Formula  Symmetry  System  Method  Remark  Result
Zn2VSe2S2  C2  1 + 1 superlattice  WC  -  theoretical band gap 0.00 eV
LiRuNiGa  F-43m  -  HSE  -  D(E) averaged from about 0.4 eV below to about 0.4 eV above EF 0.473 states/eV per atom
ZrTiMn4  F-43m  -  PET-OMat-S (machine-learned potential)  -  compression modulus 165 GPa
La2AgAuO4  P2  m/n superlattice, m = 2, n = 2  r²SCAN  -  atomic volume 18.2 A^3/atom
BaLu2O2  I4/mmm  -  GGA-PBEsol  -  E_form -2.31 eV atom⁻¹
Ni3Au  C2/m  -  PBEsol+DMFT  -  theoretical band gap 0.00 eV
GeAsSe  C2/m  -  r²SCAN+D3(BJ)  doubtful  average electron effective mass 0.15 m_e
Ir2Co2SiGe  P4/nmm  m/n superlattice, m = 2, n = 2  GGA-PBEsol  -  reflectivity at 589 nm 47.27 %; n at 589 nm 3.350; k (589 nm) 2.548; n at 193 nm 2.197; k (193 nm) 2.094